Crystal & Space group & Case & Method & Remark & Specific surface energy [J/m^2] \\
\hline
trigonal Ba$_{8}$Pt$_{8}$MoTe$_{7}$O$_{48}$ & P312, No. 149 & (10$\bar{1}$0) face & DFT (r2SCAN) & may be polar & 1.2 \\
monoclinic mercury cadmium sulfide (HgCd$_{2}$S$_{3}$) & Cc, No. 9 & (101) face & r²SCAN+rVV10 & - & 0.5 \\
Ba3Pt4Sb4 & Immm & (017) surface & r²SCAN+rVV10 & - & 0.8 \\
BaPdTeO6 & P312 & (10-12) surface & DFT (r2SCAN) & may be polar & 1.0 \\
monoclinic Ca$_{3}$CuAg intermetallic & P2$_{1}$/m, No. 11 & (001) face & r²SCAN+rVV10 & - & 0.7 \\
Ca3Pd2Ga9 & Immm & (123) surface & r²SCAN+rVV10 & - & 1.2 \\
triclinic Cu$_{2}$ZnSnSeS$_{3}$ & P1, No. 1 & (10$\bar{1}$) face & DFT (r2SCAN) & - & 0.5 \\
Ni7InSi16 & Fm-3m & (211) surface, no spin & DFT (r2SCAN) & - & 0.8 \\
orthorhombic MnFe intermetallic & Pmma, No. 51 & (010) face & DFT (r2SCAN) & - & 1.9 \\
pyrite PtP$_{2}$ & - & (110) face & DFT (r2SCAN) & - & 2.0 \\
monoclinic lanthanum magnesium iridium oxide (La$_{2}$MgIrO$_{6}$) & P2$_{1}$/c, No. 14 & (11$\bar{1}$) face & DFT (r2SCAN) & may be polar & 1.5 \\
EuGe2-type CaSi$_{2}$ & - & (01$\bar{1}$1) face & r²SCAN+rVV10 & - & 0.8 \\
tetragonal Cu$_{16}$HgZn$_{7}$Ge$_{8}$S$_{32}$ & P$\bar{4}$2m, No. 111 & (221) face & DFT (r2SCAN) & may be polar & 0.6 \\
Ca3TaO6 & R-3 & (21-34) surface & DFT (r2SCAN) & perhaps lowered by a distortion & 0.7 \\
triclinic Ag$_{16}$SnGe$_{7}$O$_{24}$ & P1, No. 1 & (111) face & DFT (r2SCAN) & - & 0.7 \\
tetragonal Cu$_{4}$CdZnSn$_{2}$S$_{8}$ & P$\bar{4}$2m, No. 111 & (112) face & DFT (r2SCAN) & may be polar & 0.5 \\
NdNi2Sn2 & P4/nmm & (001) surface, no spin & DFT (r2SCAN) & - & 1.3 \\
Hf2NiAl3 & R-3m & (11-20) surface, no spin & DFT (r2SCAN) & - & 2.1 \\
rhombohedral CdAlSbTe & R3m, No. 160 & (01$\bar{1}$8) face & r²SCAN+rVV10 & - & 0.6 \\
monoclinic Cu$_{8}$In$_{7}$RhSe$_{8}$S$_{8}$ & C2, No. 5 & (11$\bar{1}$) face & DFT (r2SCAN) & - & 0.5 \\
TiAl4C4 & P-3m1 & (0001) surface & DFT (r2SCAN) & - & 1.2 \\
O3-NaRhO$_{2}$ & R$\bar{3}$m, No. 166 & (0001) face & DFT (r2SCAN) & - & 1.2 \\
triclinic Na$_{2}$Se$_{2}$O$_{7}$ & P$\bar{1}$, No. 2 & (100) face & r²SCAN+rVV10 & - & 0.3 \\
orthorhombic SrLa$_{3}$MgAlO$_{8}$ & Amm2, No. 38 & (110) face & DFT (r2SCAN) & - & 1.2 \\